formula & system & functional & remark & lower limit of log10 of the uptake rate on TiN(100) over that on Si3N4 (150 °C) & lower limit of log10 of the uptake rate on TiN(100) over that on Si3N4 (250 °C) & lower limit of log10 of the uptake rate on TiN(100) over that on Si3N4 (350 °C) & upper limit of log10 of the uptake rate on TiN(100) over that on Si3N4 (150 °C) & upper limit of log10 of the uptake rate on TiN(100) over that on Si3N4 (250 °C) & upper limit of log10 of the uptake rate on TiN(100) over that on Si3N4 (350 °C) \\
\hline
clean TiN(100) slab versus an a-Si3N4 slab with mixed termination (4.3 NH2 + 4.3 NH per nm²) & initial uptake of (benzene)(1,3-cyclohexadiene)ruthenium after the inhibitor butanethiol (100 Pa; a full layer wherever it stays), precursor partial pressure 10 Pa & transition-state theory on rev-vdW-DF2//r²SCAN+rVV10 (no better than guessing on published processes) & this method missed its lab check on sticking probabilities; first steps on ideal surfaces, not a film's selectivity; one patch of a glass that a learned potential made; the limits are for a further step that takes 1 s or no time; the slab has a lower form; this approach missed its lab check on selectivity; uptake on Si3N4 may be too low; uptake on TiN(100) may be too low & -55.8 & -45.2 & -38.0 & -50.0 & -37.7 & -30.5 \\